DFT results

In7Te10 in R32
functional: r2SCAN+rVV10
square root of the per-axis mean-square displacement (MSD) of In at 0 K: 0.045 Å
square root of the per-axis mean-square displacement (MSD) of Te at 0 K: 0.045 Å

La3O7Ta in #2, CB electrons
functional: HSE06 + spin-orbit coupling
Seebeck coefficient α for a doping density of 1e+18/cm³ at 900 K: -734 uV/K
Seebeck coefficient α for a doping density of 1e+19/cm³ at 900 K: -536 uV/K
Seebeck coefficient α for a doping density of 1e+20/cm³ at 900 K: -338 uV/K
Seebeck coefficient α for a doping density of 1e+21/cm³ at 900 K: -142 uV/K